B2SSe in R3m | r2SCAN+rVV10 | mean atomic volume 15 Å3/atom
B6LuRu2 in Immm | PBE | mean atomic volume 10 Å3/atom
AuCaP in P6_3/mmc | r2SCAN | ρ 7.13 g/cm³ | atomization energy per atom 3.98 eV/atom | N(EF) 0.05 per eV per atom
Ti3Fe9Ge4 in Pm-3m | r2SCAN | ρ 7.87 g/cm³ | E_compound − E_competing phases 118 meV/atom | atomization energy per atom 4.66 eV/atom | N(EF) 0.46 per eV per atom
alpha-quartz O2Si | evGW0 | calculated E_gap 10.2 eV; vs measured: band gap 9.0 eV (quartz, approximate)
Os2PaSi2 in I4/mmm | PBEsol | net spin moment 0.0 μB per atom
Cl2NiO8 in R-3 | HSE06 | calculated E_gap 5.5 eV
BeGd2O4 in Pnma | r2SCAN | mean atomic volume 13 Å3/atom
Li3Ni2Pb3Sc3 in P3m1 | r2SCAN | DOS(EF)/(mean DOS on the emptier side) 0.17 | emptier-side mean DOS ⟨N(E)⟩ 0.49 per eV per atom
Tl3SbS3 in R3m | r2SCANh | ΔEf -0.4 eV/atom
PtSnTe in P213 | r2SCAN | calculated E_gap 0.2 eV
RbGeH3 in Pnma | G0W0 from r2SCAN, before the exciton | calculated Eg (G0W0, no excitonic correction) 4.58 eV